DFT results

1. CoMnGaSe₄ (P4₁22, tetragonal): DFT (r2SCAN) site-resolved magnetic moment (Co) 0.64 μ_B, site-resolved magnetic moment (Mn) 4.19 μ_B, site-resolved magnetic moment (Ga) 0.05 μ_B
2. KLi₂CeCl₆ (R3, rhombohedral): r²SCAN+U site-resolved magnetic moment (Ce) 0.99 μ_B
3. Li₃Mg₂PdO₆ (C2/m, monoclinic): DFT (r2SCAN) site-resolved magnetic moment (Pd) 0.27 μ_B
4. La₃TiAl₈ (R3m, rhombohedral): DFT (r2SCAN) site-resolved magnetic moment (Ti) 1.49 μ_B
5. LiBaCrF₆ (P2₁/c, monoclinic): r²SCAN+U site-resolved magnetic moment (Cr) 2.39 μ_B
6. Tl₃UNp₂S₆ (C2/m, monoclinic): r²SCAN+rVV10 site-resolved magnetic moment (U) 2.48 μ_B, site-resolved magnetic moment (Np) 3.66 μ_B
7. ZrCo₂Pd (P4/mmm, tetragonal): DFT (r2SCAN) site-resolved magnetic moment (Zr) -0.35 μ_B, site-resolved magnetic moment (Co) 1.36 μ_B, site-resolved magnetic moment (Pd) -0.06 μ_B
8. NbV₃Se₂S₆ (Pmm2, orthorhombic): r²SCAN+rVV10 site-resolved magnetic moment (Nb) -0.35 μ_B, site-resolved magnetic moment (Se) -0.09 μ_B
9. C4H8Cl2CoO2 (C2/c): r²SCAN+rVV10 site-resolved magnetic moment (Co) 2.55 μ_B, site-resolved magnetic moment (O) 0.03 μ_B, site-resolved magnetic moment (Cl) 0.09 μ_B
10. K₂EuP₂S₇ (C2, monoclinic): r²SCAN+rVV10 site-resolved magnetic moment (Eu) 6.42 μ_B
11. Sc₆MnZn₅ (Immm, orthorhombic): DFT (r2SCAN) site-resolved magnetic moment (Mn) 4.05 μ_B
12. NaCaNpBr₆ (P3̄1c, trigonal): r²SCAN+U site-resolved magnetic moment (Np) 3.77 μ_B
13. CoGeRuO₆ (P3̄1c, trigonal): r²SCAN+U site-resolved magnetic moment (Co) 2.66 μ_B, site-resolved magnetic moment (Ru) -1.19 μ_B
14. ZrFe4B (P6/mmm): DFT (r2SCAN) site-resolved magnetic moment (B) -0.15 μ_B
15. Sc₂TaFe (P4mm, tetragonal): DFT (r2SCAN) site-resolved magnetic moment (Ta) -0.21 μ_B, site-resolved magnetic moment (Fe) 1.78 μ_B
16. HgNiO (Cmmm, orthorhombic): DFT (r2SCAN) site-resolved magnetic moment (Ni) 1.11 μ_B, site-resolved magnetic moment (O) 0.18 μ_B
17. KBeMnTe3 (Cmcm): r²SCAN+rVV10 site-resolved magnetic moment (Mn) 4.13 μ_B
18. Fr₂AuO₂ (I4/mmm, tetragonal): r²SCAN+rVV10 site-resolved magnetic moment (Au) 0.21 μ_B, site-resolved magnetic moment (O) 0.34 μ_B
19. V₃Cr₂Co (P4/mmm, tetragonal): DFT (r2SCAN) site-resolved magnetic moment (Cr) -1.47 μ_B, site-resolved magnetic moment (Co) 1.16 μ_B
20. Fe₆OF₁₁ (Amm2, orthorhombic): r²SCAN+U site-resolved magnetic moment (O) 0.27 μ_B
21. LaNpO₂Cl₂ (P4mm, tetragonal): r²SCAN+U site-resolved magnetic moment (Np) 3.41 μ_B
22. LaCrSi₃ (P6₃/mmc, hexagonal): DFT (r2SCAN) site-resolved magnetic moment (La) -0.07 μ_B, site-resolved magnetic moment (Cr) 2.06 μ_B, site-resolved magnetic moment (Si) -0.06 μ_B
23. Ge₂MoO₆ (C2/c, monoclinic): r²SCAN+U site-resolved magnetic moment (Mo) 1.07 μ_B
24. Co(IO3)2·4H2O (P21/c): r²SCAN+rVV10 site-resolved magnetic moment (Co) 2.57 μ_B